* Hf2Si2O5N2 with an amorphous structure, reaction Si-O + NH3 → Si-NH2 + H-O of one molecule with one Si-O bond, at one Si–O bond, 1.59 Å long, picked to give a low transition state, the attacked Si bound to 3 O and 1 N and the leaving O bound to 1 Si and 1 Hf at 132° to the bond: transition-state theory on r2SCAN+rVV10 (remark: not checked against measurements; a learned potential made the glass; other bonds change too; the search is unsure in glasses with a metal; the highest of 3 saddles; rough, as the saddle's unstable mode wasn't resolved; no tunnelling or back reaction) decadic logarithm of the rate in s⁻¹, normalised per bond, with the dissolved molecules in equilibrium with 1 bar of gas at 400 °C -1.7, decadic logarithm of the rate in s⁻¹, normalised per bond, with the dissolved molecules in equilibrium with 1 bar of gas at 900 °C 2.1
* CaMgSi2O6 with an amorphous structure, reaction Si-O + NH3 → Si-NH2 + H-O of one molecule with one Si-O bond, at one 1.62 Å bond picked for a low transition state, with the attacked Si bonded to 4 O, and the leaving O to 1 Si, 2 Mg and 1 Ca at angles of 77°, 96° and 147° to the bond: transition-state theory on r2SCAN+rVV10 (remark: not checked against measurements; a learned potential made the glass; other bonds change too; may be several orders of magnitude too high; the search is unsure in glasses with a metal; the highest of 3 saddles; rough, as the saddle's unstable mode wasn't resolved; the attacked bond doesn't fully break; no tunnelling or back reaction) decadic logarithm of the rate in s⁻¹, normalised per bond, with the dissolved molecules in equilibrium with 1 bar of gas at 25 °C -14.0